Q: What does r2SCAN+rVV10 and r2SCAN give for CaYCuTe<sub>2</sub>Se [Cmcm]?
A: The band center of the strongest IR absorption is 159 cm^-1, the intensity of the strongest infrared line is 446 km/mol, the total infrared intensity is 1666 km/mol and the wavenumber of the highest-lying longitudinal polar phonon is 215 cm^-1.

Task: estimate the r2SCAN+U and HSE06 result for BaNiCr<sub>2</sub>O<sub>8</sub> [R-3].
Answer: band center of the strongest IR absorption 905 cm^-1, intensity of the strongest infrared line 3934 km/mol, total infrared intensity 6595 km/mol and wavenumber of the highest-lying longitudinal polar phonon 990 cm^-1

Q: What does r2SCAN+U and HSE06 give for AgNiF<sub>3</sub> [Cmcm]?
A: The band center of the strongest IR absorption is 343 cm^-1, the intensity of the strongest infrared line is 264 km/mol, the total infrared intensity is 974 km/mol and the wavenumber of the highest-lying longitudinal polar phonon is 534 cm^-1.

Q: What does r2SCAN+U and HSE06 give for BaCrP<sub>2</sub>O<sub>7</sub> [P-1]?
A: The band center of the strongest IR absorption is 1045 cm^-1, the intensity of the strongest infrared line is 1015 km/mol, the total infrared intensity is 7017 km/mol and the wavenumber of the highest-lying longitudinal polar phonon is 1258 cm^-1.

Task: estimate the r²SCAN result for MgSeO<sub>3</sub>·2H<sub>2</sub>O [P2<sub>1</sub>/c].
Answer: band center of the strongest IR absorption 3389 cm^-1, intensity of the strongest infrared line 1483 km/mol, total infrared intensity 9233 km/mol and wavenumber of the highest-lying longitudinal polar phonon 3620 cm^-1

Q: What does r2SCAN+rVV10 and r2SCAN give for Ba2Zr6BCl17 [I4/m]?
A: The band center of the strongest IR absorption is 286 cm^-1, the intensity of the strongest infrared line is 732 km/mol, the total infrared intensity is 3748 km/mol and the wavenumber of the highest-lying longitudinal polar phonon is 663 cm^-1.

Q: What does r²SCAN give for BiInTa<sub>2</sub>O<sub>8</sub> [P-1]?
A: The band center of the strongest IR absorption is 465 cm^-1, the intensity of the strongest infrared line is 1317 km/mol, the total infrared intensity is 17182 km/mol and the wavenumber of the highest-lying longitudinal polar phonon is 854 cm^-1.

Q: What does r²SCAN give for BaCaSn [Pnma]?
A: The band center of the strongest IR absorption is 75 cm^-1, the intensity of the strongest infrared line is 143 km/mol, the total infrared intensity is 762 km/mol and the wavenumber of the highest-lying longitudinal polar phonon is 178 cm^-1.

Q: What does r2SCAN+rVV10 and r2SCAN give for AlPSe4 [C2/c]?
A: The band center of the strongest IR absorption is 359 cm^-1, the intensity of the strongest infrared line is 1220 km/mol, the total infrared intensity is 1561 km/mol and the wavenumber of the highest-lying longitudinal polar phonon is 481 cm^-1.

Q: What does r²SCAN give for pabstite (BaSnSi3O9)?
A: The band center of the strongest IR absorption is 973 cm^-1, the intensity of the strongest infrared line is 2747 km/mol, the total infrared intensity is 10212 km/mol and the wavenumber of the highest-lying longitudinal polar phonon is 1106 cm^-1.

Q: What does r2SCAN+U and HSE06 give for NiNbO<sub>4</sub> [I4<sub>1</sub>md]?
A: The band center of the strongest IR absorption is 390 cm^-1, the intensity of the strongest infrared line is 1898 km/mol, the total infrared intensity is 8234 km/mol and the wavenumber of the highest-lying longitudinal polar phonon is 793 cm^-1.

Q: What does r2SCAN+U and HSE06 give for Na<sub>3</sub>Co(CO<sub>3</sub>)<sub>2</sub>Cl [Fd-3]?
A: The band center of the strongest IR absorption is 1421 cm^-1, the intensity of the strongest infrared line is 3825 km/mol, the total infrared intensity is 7651 km/mol and the wavenumber of the highest-lying longitudinal polar phonon is 1512 cm^-1.

Task: estimate the r2SCAN+rVV10 and r2SCAN result for Sn(SCN)F [Pnma].
Answer: band center of the strongest IR absorption 2147 cm^-1, intensity of the strongest infrared line 1067 km/mol, total infrared intensity 3279 km/mol and wavenumber of the highest-lying longitudinal polar phonon 2176 cm^-1

Task: estimate the r2SCAN+rVV10 and r2SCAN result for Ba<sub>2</sub>TiS<sub>4</sub> [Pnma].
Answer: band center of the strongest IR absorption 461 cm^-1, intensity of the strongest infrared line 620 km/mol, total infrared intensity 2692 km/mol and wavenumber of the highest-lying longitudinal polar phonon 505 cm^-1

Q: What does r2SCAN+rVV10 and r2SCAN give for Zn2Sn2Sb3P [C2]?
A: The band center of the strongest IR absorption is 307 cm^-1, the intensity of the strongest infrared line is 327 km/mol, the total infrared intensity is 1319 km/mol and the wavenumber of the highest-lying longitudinal polar phonon is 328 cm^-1.

Task: estimate the r2SCAN+rVV10 and r2SCAN result for In<sub>4</sub>As<sub>3</sub>P [Pmm2].
Answer: band center of the strongest IR absorption 217 cm^-1, intensity of the strongest infrared line 357 km/mol, total infrared intensity 2185 km/mol and wavenumber of the highest-lying longitudinal polar phonon 323 cm^-1